DFT results

| crystal | symmetry | case | method | remark | result |
|---|---|---|---|---|---|
| Mg1 O2 Zn1 | Pmc21 | substitutional W on the Zn site (WZn), ordered phase of the alloy | r2SCAN with HSE06 band edges | spin-orbit coupling matters here, and is left out; less sure for a partly filled d or f shell; an unsure finite-size correction; the host's gap may be too narrow | transition level above valence band (+4/+3) 1.10 eV; transition level below conduction band (+4/+3) 2.77 eV; transition level above valence band (+3/+2) 1.97 eV; transition level below conduction band (+3/+2) 1.90 eV |
| C_S in freestanding 1L MoS2 (2H phase, biaxial strain ε = −2%) | - | - | dielectric-dependent range-separated hybrid r2SCAN | such values missed their lab check | transition level above valence band (0/-1) 1.63 eV; transition level below conduction band (0/-1) 1.38 eV; transition level relative to the vacuum level (0/-1) -4.94 eV; transition level above valence band (-1/-2) 3.12 eV; transition level below conduction band (-1/-2) -0.11 eV; transition level relative to the vacuum level (-1/-2) -3.45 eV |
| wurtzite GaN | P63mc | B on Ga's site next to interstitial Ga, in its lowest form at each charge | r2SCAN | one charge would lose its carrier to a band; not checked against measurements | transition level above valence band (+1/0) 2.38 eV; pressure coefficient of the transition level's height above the valence band (+1/0) 9 meV/GPa; pressure coefficient of the transition level's depth below the conduction band (+1/0) 26 meV/GPa |
| hexagonal lanthanum(III) oxide | P-3m1 | substitutional F on the O site (FO), oxygen site having 6 lanthanum neighbours, mean distance 2.73 Å, excess of spin-up over spin-down worth 0 μB at charge +1 and 1 μB at charge 0 | DD-r2SCAN | the host itself traps this carrier about as well | transition level above valence band (+1/0) 5.52 eV; transition level below conduction band (+1/0) 0.51 eV |
| InAl3P4 | P-43m | Zn on Al's site, an ordered alloy | HSE06 | may be too deep; the host's gap may be too narrow; not checked against measurements | transition level above valence band (0/-1) 0.30 eV; transition level below conduction band (0/-1) 2.11 eV |
| wurtzite AlN | P63mc | Ge on Al's site next to Ti on Al's site, in its lowest form at each charge | DD-r2SCAN | the pair may not be bound; its two charges lie on unlike sites or axes; not checked against measurements | transition level above valence band (+2/+1) 3.29 eV; pressure coefficient of the transition level's height above the valence band (+2/+1) 10 meV/GPa; pressure coefficient of the transition level's depth below the conduction band (+2/+1) 34 meV/GPa |
| baddeleyite (zirconium oxide) | - | substitutional Ga on the Zr site next to substitutional N on the O site (GaZr–NO), lowest formation energy configuration for each q | DD-r2SCAN | not checked against measurements | transition level above valence band (+4/+3) 1.09 eV; pressure coefficient of the transition level's height above the valence band (+4/+3) -6 meV/GPa; pressure coefficient of the transition level's depth below the conduction band (+4/+3) 8 meV/GPa |
| Si_Se in free-standing monolayer GaSe | - | - | r2SCAN+rVV10 | such values missed their lab check | transition level above valence band (+2/+1) -0.96 eV; transition level below conduction band (+2/+1) 3.56 eV; transition level relative to the vacuum level (+2/+1) -7.05 eV; transition level above valence band (+1/0) -0.10 eV; transition level below conduction band (+1/0) 2.69 eV; transition level relative to the vacuum level (+1/0) -6.18 eV |
| 4H-SiC | P63mc | P on Si's site next to a vacancy of C, on the quasi-cubic site of C and the quasi-cubic site of Si, net spin 1 μB at charge +2 and 0 μB at charge +1, in a metastable form at charge +1 | r2SCAN | this method missed its lab check | transition level above valence band (+2/+1) 0.65 eV; transition level below conduction band (+2/+1) 1.96 eV |
| α-quartz silicon dioxide | P3221 | substitutional F on the O site next to substitutional Sn on the Si site (FO–SnSi), spin magnetic moments of 1 and 0 μB in charge states 0 and -1, respectively, metastable in charge state -1 | r2SCAN | it has rearranged away from the named sites; this method missed its lab check | transition level above valence band (0/-1) 3.73 eV; transition level below conduction band (0/-1) 2.88 eV |
| Al3 N4 Y1 | Cm | substitutional Ba on the Y site (BaY), ordered phase of the alloy | HSE06 | the host's gap may be too narrow; not checked against measurements | transition level above valence band (+1/0) 0.93 eV; transition level below conduction band (+1/0) 2.80 eV; transition level above valence band (0/-1) 1.37 eV; transition level below conduction band (0/-1) 2.36 eV |
| cubic dysprosium oxide | Ia-3 | platinum-for-dysprosium substitution, 24d site, 6-fold O coordination, mean distance 2.28 Å | DD-RSH-CAM | spin-orbit coupling matters here, and is left out; less sure for a partly filled d or f shell; a charge may not be stable; the host's gap may be too wide | transition level above valence band (+1/0) 3.44 eV; transition level below conduction band (+1/0) 3.29 eV; transition level above valence band (0/-1) 3.53 eV; transition level below conduction band (0/-1) 3.20 eV |
| silicon carbodiimide nitride | Aea2 | substitutional Ta on the Si site (TaSi) | DD-RSH-CAM | spin-orbit coupling matters here, and is left out; less sure for a partly filled d or f shell; a charge may not be stable; the carriers may be the host's own; this method missed its lab check | transition level above valence band (-3/-4) 7.33 eV; transition level below conduction band (-3/-4) 0.13 eV |
| β-silicon nitride | - | substitutional C on the Si site next to substitutional C on the Si site (CSi–CSi), spin magnetic moments of 0 and 1 μB in charge states -2 and -3, respectively, metastable in charge state -2 | HSE06 | it has rearranged away from the named sites; one charge is never the lowest (negative U) | transition level above valence band (-2/-3) 3.33 eV; transition level below conduction band (-2/-3) 2.44 eV |
| S3 Se1 Zn4 | P-43m | Ru interstitial (Ru_i), ordered phase of the alloy | HSE06 | a lower state may be missing; less sure for a partly filled d or f shell; the host's gap may be too narrow; this method missed its lab check | transition level above valence band (+2/+1) 1.26 eV; transition level below conduction band (+2/+1) 1.77 eV; transition level above valence band (+1/0) 2.11 eV; transition level below conduction band (+1/0) 0.93 eV |
| HZO | Cmmm | substitutional Li on the Zr site (LiZr) | r2SCAN with HSE06 band edges + a polaron self-interaction correction | the host's gap may be too narrow; the carriers probably lie mostly on the host's atoms | transition level above valence band (+1/-2) 1.01 eV; transition level below conduction band (+1/-2) 4.29 eV; transition level above valence band (-2/-3) 1.20 eV; transition level below conduction band (-2/-3) 4.10 eV |